Simulation summary

formula & symmetry & system & method & enthalpy of formation [eV per atom] \\
\hline
monoclinic Mn₂AlSi₂ & C2/m & nonmagnetic calculation & r2SCAN & -0.01 \\